Calculated properties

We ran MACE-MPA-0 (machine-learned potential) on InV$_{5}$B$_{2}$ (space group #71) and found that its cell volume per atom is 12.9 Å^3/atom.